Simulation summary

rev-vdW-DF2//r2SCAN+rVV10 predicts that the etch step (*O)SiF3 + HCl(g) → *OH + SiClF3(g) (HCl breaking the last Si-O back bond; once the site has reacted with 1 HF) on α-quartz SiO2(0001) slab terminated with 9.7 fluorine atoms per nm² (1.44 nm² cell) (remark: not checked against measurements) has an adsorption energy ΔE_ads of the unreacted species (more negative = more strongly bound) of -0.18 eV, a net energy change from isolated reactants to isolated products of 0.30 eV, a ΔE_rxn from isolated reactants to adsorbed products (before desorption) of -0.06 eV and a desorption energy of the gas-phase product of 0.36 eV.
HSE06-D3(BJ)//r2SCAN+rVV10 predicts that the reaction MoO2Cl2 → MoO2Cl* + Cl* (dissociative adsorption) on clean (-111) facet of monoclinic HfO2 (1.31 nm² cell) (remark: not checked against measurements) has an E_ads of the unreacted molecule (negative = bound) of -3.12 eV, an E(product) − E(separated reactants) of -3.08 eV and an E_rxn at the most stable site found (product vs. separated reactants) of -3.18 eV.
ωB97M-V//r2SCAN+rVV10 predicts that the reaction (O)2GaMe* + H2O → (O)2Ga(OH)* + CH4 (co-reactant's ligand exchange; following O-H* + GaMe3 → O-GaMe2* + CH4 and then O-H* + O-GaMe2* → (O)2GaMe* + CH4; the grafted Ga is bonded to two O and two OH of the surface) on hydroxylated (010) surface of β-Ga2O3 with terminal and bridging OH densities of 5.8 and 5.8 nm⁻², respectively (1.37 nm² cell) (remark: not checked against measurements) has an E_ads of the unreacted molecule (negative = bound) of -1.13 eV, an E(separated products) − E(separated reactants) of -0.43 eV, a reaction energy at the most stable site found, from separated reactants to separated products of -0.81 eV, an energy of reaction from isolated reactants to adsorbed products, before any product desorbs of -0.71 eV and an E_des of the gaseous product of 0.27 eV.
r2SCAN+rVV10 predicts that the reaction Al(CH3)3(g) + H* → Al(CH3)2* + CH4(g) (exchange with a surface group; the molecule's C atom bonds to the surface group's H atom, and the rest of the molecule stays on the surface) at a surface N adatom on AlN(0001)-2×2, N adatom structure, H-covered (1.00 nm² cell) (remark: not checked against measurements) has an E_ads of the unreacted molecule (negative = bound) of -1.81 eV, an E(separated products) − E(separated reactants) of -1.36 eV, an energy of reaction from isolated reactants to adsorbed products, before any product desorbs of -1.56 eV and an E_des of the gaseous product of 0.20 eV.
HSE06-D3(BJ)//r2SCAN+rVV10 predicts that the reaction SiH4(g) + Cl* → H* + SiH3Cl(g) (exchange with a surface group; the two bonds swap partners) at a surface Si atom on Cl-terminated Si(001)-(2×1) with a subsurface C neighbour (one atom, just below the reaction site) (2.36 nm² cell) (remark: not checked against measurements) has an E_ads of the unreacted molecule (negative = bound) of -0.19 eV, an E(separated products) − E(separated reactants) of -0.02 eV, an energy of reaction from isolated reactants to adsorbed products, before any product desorbs of -0.31 eV and an E_des of the gaseous product of 0.30 eV.
HSE06-D3(BJ)//r2SCAN+rVV10 predicts that the reaction Si2H6(g) + H* → Si2H5* + H2(g) (exchange with a surface group; the molecule's Si atom gives one of its own H atoms to the leaving group, and takes the surface's) at a surface Si atom on (111)-oriented Si surface capped with H atoms (1.15 nm² cell) (remark: not checked against measurements) has a binding energy of the reactant to the surface (negative if bound) of -0.33 eV, a net energy change from isolated reactants to isolated products of -0.48 eV, an E(adsorbed products before desorption) − E(separated reactants) of -0.53 eV and a desorption energy E_des of the gaseous product of 0.06 eV.
r2SCAN+rVV10 predicts that the reaction BH3(g) → BH2* + H* (dissociative adsorption) at the two atoms of one dimer (bare Si and bare Si) on bare Si0.5Ge0.5(001)-2×1 surface (2.46 nm² cell) (remark: not checked against measurements; one random arrangement of the alloy) has an E_ads of the unreacted molecule (negative = bound) of -2.16 eV and an E(product) − E(separated reactants) of -2.10 eV.
HSE06-D3(BJ)//r2SCAN+rVV10 gives the reaction Ge-H* + Hf(NMe2)4 → Ge-NMe2* + HfH(NMe2)3 (ligand's swap with surface hydrogen) on Ge(100)-(2×1), with one H on each dimer atom (1.28 nm² cell) (remark: not checked against measurements) an E_ads of the unreacted molecule (negative = bound) of -0.84 eV, an E(separated products) − E(separated reactants) of 0.85 eV, a reaction energy at the most stable site found, from separated reactants to separated products of 0.77 eV, an energy of reaction from isolated reactants to adsorbed products, before any product desorbs of -0.09 eV and an E_des of the gaseous product of 0.94 eV.
r2SCAN+rVV10 gives the ligand transfer O* + MoF6 → O-MoF5* + F*, which hands F to a top Mo atom (originally bonded to 6 O) on pristine α-MoO3(010) (1.29 nm² cell) (remark: not checked against measurements; the slab may be too thin) an adsorption energy E_ads prior to reaction, with negative values for exothermic adsorption of -0.40 eV and an energy of the product relative to the separated reactants of 0.22 eV.
HSE06-D3(BJ)//r2SCAN+rVV10 with a ωB97M-V cluster correction predicts that the etch step (*N)2(*NH)SiBr + HF(g) → (*N)2(*NH)SiF + HBr(g) (HF replacing Br) on β-Si3N4(0001) surface with 6.0 NH2 groups and 6.0 NH groups per nm² (1.50 nm² cell) (remark: not checked against measurements) has an adsorption energy ΔE_ads of the unreacted species (more negative = more strongly bound) of -0.69 eV, a net energy change from isolated reactants to isolated products of -0.49 eV, a ΔE_rxn from isolated reactants to adsorbed products (before desorption) of -0.86 eV and a desorption energy of the gas-phase product of 0.37 eV.
r2SCAN+rVV10 gives the ligand transfer F* + SiCl2(CH3)2 → Cl* + SiFCl(CH3)2, which hands Cl to a top Sc atom (originally bonded to 5 F) on five-coordinate site of ScF3(100) (1.62 nm² cell) (remark: not checked against measurements) an adsorption energy E_ads prior to reaction, with negative values for exothermic adsorption of -0.98 eV, an energy of reaction between the separated reactants and the separated products of -0.43 eV, an energy of reaction from the isolated reactants to the adsorbed products, without desorption of -1.11 eV and a desorption energy (E_des) of the gas-phase product of 0.68 eV.
HSE06-D3(BJ)//r2SCAN+rVV10 predicts that the reaction OH* + CF3COOH → O2CCF3* + H2O (surface group's replacement) on hydroxylated m-ZrO2(-111) with 4.5 bridging OH groups per nm² (1.33 nm² cell) (remark: not checked against measurements; a more strongly bound state lies off this path) has an E_ads of the unreacted molecule (negative = bound) of -1.29 eV.